Calculated properties

formula & space group & theory & result & experiment \\
\hline
orthorhombic Ir3Zn5 & Cmmm, no. 65 & r2SCAN & density 13.84 g cm⁻³; decomposition energy ΔEd (compound minus competing phases) 55 meV per atom; cohesive energy of the solid 3.82 eV/atom; N(EF) 0.20 per eV per atom & - \\
Ti3ZnO & P4/mbm & PBEsol & density 5.65 g cm⁻³; decomposition energy ΔEd (compound minus competing phases) 35 meV per atom; N(EF) 0.70 per eV per atom & - \\
orthorhombic NaV3O5(PO4)2 & Pna21, no. 33 & r²SCAN+U & density 2.93 g cm⁻³; decomposition energy ΔEd (compound minus competing phases) 3 meV per atom & - \\
rhombohedral InSnTe2 & R-3m, no. 166 & r²SCAN+rVV10 & density 6.62 g cm⁻³; decomposition energy ΔEd (compound minus competing phases) 40 meV per atom; cohesive energy of the solid 3.10 eV/atom; N(EF) 0.43 per eV per atom & - \\
C54 TiSi2 & - & PBEsol & density 4.18 g cm⁻³; decomposition energy ΔEd (compound minus competing phases) -102 meV per atom; N(EF) 0.37 per eV per atom & density 4.15 g/cm³ (orthorhombic, theoretical density) \\
rhombohedral CaVO2 & R-3m, no. 166 & r2SCAN & density 4.46 g cm⁻³; decomposition energy ΔEd (compound minus competing phases) 36 meV per atom; cohesive energy of the solid 5.83 eV/atom & - \\
tetragonal TiTaN & P4/nmm, no. 129 & PBEsol & density 10.82 g cm⁻³; decomposition energy ΔEd (compound minus competing phases) 61 meV per atom; N(EF) 0.44 per eV per atom & - \\
monoclinic CdSnAsP & Cc, no. 9 & r2SCAN & density 5.21 g cm⁻³; decomposition energy ΔEd (compound minus competing phases) 2 meV per atom; cohesive energy of the solid 2.82 eV/atom & - \\